Calculations on V on an interstitial site at the Frank sessile partial dislocation of interstitial type in cubic Si (Fd-3m, cubic) (Burgers vector 1/3⟨111⟩, line along ⟨110⟩, fault plane (111), core structure: 5/7 ring, with every atom fourfold, one defect per 15.4 Å of line) with HSE06 on r2SCAN geometries (remark: the same calculation in r2SCAN missed its lab check) yield a binding energy to the dislocation (positive = attractive) at a Fermi level 0.19 eV above the VBM of 0.29 eV and a binding energy to the dislocation (positive = attractive) at a Fermi level 0.8 eV above the VBM of 0.72 eV.

Calculations on the bond-breaking step COOH* → CO2* + hydrogen adatom on ruthenium (10-15) with a preadsorbed CO density of 8.9 nm⁻² (in-plane cell area 1.35 nm²) with optB88-vdW//rev-vdW-DF2 (remark: the same calculation in rev-vdW-DF2 missed its lab check on clean surfaces' barriers; the layer rearranges into a higher form than its reference, and a lower one may exist; the search may have missed a lower arrangement of the layer) yield an energy barrier for the surface reaction from the adsorbed initial state of 1.17 eV, a reverse activation barrier from the separately adsorbed products of 1.22 eV and a transition-state destabilisation relative to the clean surface, both energies referenced to the gas (positive = less stable) of 0.94 eV.

Calculations on the complex formed by S at a substitutional site and O in an interstitial position (S_Ge–O_i) in α-Ge (expt. lattice, q = +1, sym. Cs) with r²SCAN (remark: the cell may be too small) yield an average O–Ge bond length (2 bonds of the defect O, 64-site supercell, single k-point) of 1.771 Å, an average S–Ge bond length (2 bonds of the defect S, 64-site supercell, single k-point) of 2.389 Å and a net μ_spin of 1 Bohr magnetons.

With RPBE ΔSCF on r2SCAN+rVV10 geometries, we obtain for a Mo atom (in Cl2Mo; bonded to 2 Cl, and to 4 Co of the surface) of the adsorbed product of the step MoCl3* → MoCl2* + Cl* (earlier: MoCl5 dissociates at its bond to Cl, then the fragment gives Cl to the face) on bare Co(0001) (coverage 1.19 per nm²) (remark: its lab check passed, but had no case like this; its calibration, in a metal, may not carry over; the product may have lower forms; about the mean of a spin-split line; less sure for a transition metal in a compound) a Mo 3d5/2 core-level binding energy relative to E_F (calibrated against one experimental peak) of 228.02 eV.

With HSE06, we obtain for the complex formed by B incorporated on the C sublattice and Ge incorporated on the Si sublattice (B_C–Ge_Si) in 4H-SiC (P6_3mc, hexagonal) (4H polytype, charge +1, spin 1, on the hexagonal site of Si and the quasi-cubic site of C, about C1 symmetry, nucleus: Si with 3 C at 1.87 to 1.88 Å and 1 B at 2.00 Å, 2.0 Å from the atom with the most spin) (remark: the ground state is unsure; the isotropic part lacks core polarization) a Fermi-contact hyperfine coupling a for silicon-29 of 4.64 MHz and a ²⁹Si anisotropic HFCC A_aniso (A∥ = A_iso + 2A_aniso) of -8.93 MHz.

With PBEsol on HSE06 geometries, we obtain for the complex formed by Ga incorporated on the Al sublattice and an Al-site vacancy (Ga_Al–V_Al) in wurtzite AlN (charge 0, spin 3/2, about Cs symmetry, nucleus: N with 3 Al at 1.86 Å, 3.37 Å from the atom with the most spin) a ¹⁴N isotropic hyperfine coupling constant of 7.40 MHz, a ¹⁴N dipolar HFCC A_dip (A∥ = A_iso + 2A_dip) of 8.11 MHz, a ¹⁴N NQCC of 3.44 MHz and a N↑ − N↓ in the atom's Voronoi cell of 0.547 electrons.

With optB88-vdW on rev-vdW-DF2 geometries, we obtain for an ordered monolayer of the sulfonic acid C10H5F17O3S (R-SO3H → RSO3* + H*, R = 1H,1H,2H,2H-perfluorodecyl, H* on a surface anion) on (001) face of bare monoclinic HfO2 (packing density 1.9 molecules/nm², 1 per supercell) (remark: this kind of calculation missed its lab check; such changes were mostly too negative; the surface may rebuild to a lower form; includes a rearrangement of the surface) a work function shift ΔΦ on coating (vacuum-level step, excluding band bending) of -0.31 eV.

With r2SCAN+rVV10, we obtain for a surface Zn atom (bonded to 3 O, and to Cl of the adsorbate; 1.5 Å below the adsorbate-free surface's top heavy atom) beside intact adsorbed SiH2Cl2 on hydroxylated wurtzite ZnO(0001) surface with 5.6 OH per nm² in bridge sites (at a coverage of 0.92/nm²) (remark: the slab has an unscreened polarization field; at best metastable, as a reacted form is lower; a bond of the surface opens) a Zn-O bond length (min) of 1.92 Å, a longest Zn–O bond of 1.93 Å and a surface–adsorbate Zn–Cl bond length of 2.46 Å.

Calculations on the recoil ejection of OH from the surface of chlorinated α-Al2O3(0001), with 5.1 terminal Cl and 5.1 bridging OH per nm² (kick along the outward normal to the group OH as a whole, which has 3 O-Al bonds to the surface and whose O lies 2.63 Å below the highest atom, 1.37 nm² cell at 0 K, one trajectory after a recoil of 10.66 eV) with r2SCAN molecular dynamics yield an OH center-of-mass kinetic energy along the surface normal at 63.67 fs of 1.01 eV, an OH center-of-mass kinetic energy along the surface normal at 78.91 fs of 0.91 eV and an OH center-of-mass kinetic energy along the surface normal at 94.5 fs of 0.88 eV.

With HSE06 on r2SCAN geometries, we obtain for an O atom (bonded to 4 In; 3.98 Å from the defect) at interstitial H (charge -1; as a hydroxyl; nearest metals Ga at 2.3 Å, Ga at 2.6 Å, In at 2.6 Å, In at 2.9 Å and Ga at 3.1 Å) in amorphous indium gallium oxide with an atomic In:Ga ratio of 1:1 (remark: such values missed their lab check; a learned potential made the glass; metals trap two of the electrons, and in HSE06 such forms are almost never as stable as charge +1; includes a lasting rearrangement of the glass; the sign means little, as η is near 1) a ¹⁷O quadrupolar coupling constant C_Q of -1.69 MHz.

With r²SCAN, we obtain for Zr at the Rh(111)/α-quartz SiO2(0001) coincidence interface with O-terminated SiO2 (solute occupying the most open Rh site, one per 0.81 nm², surface cells matched 13:4, rotated by 13.9°, SiO2 strained -1.5% and -1.5%) (remark: not checked against measurements; an idealized interface, with no sites tried inside the SiO2; the solute relaxes over 1 Å off that site) a dopant or impurity segregation energy, bulk Rh substitutional site as zero (negative if trapped) of -1.99 eV.

With r²SCAN, we obtain for a Si dangling bond (backed by two C and one N) with added S near the interface of nitrided SiO2 on 4H-SiC(11-20) (0.7 Å into the 4H-SiC from interface 2) (remark: one site in one model; the site was built around H, so may be tight; a lower structure may be missing; not checked against measurements) a passivation reaction energy (negative if exothermic) exchanging atoms with orthorhombic S8 (Fermi level at mid-gap of 4H-SiC) of -0.36 eV and a passivation reaction energy (negative if exothermic) from H2S, releasing H2 (Fermi level at mid-gap of 4H-SiC) of -0.08 eV.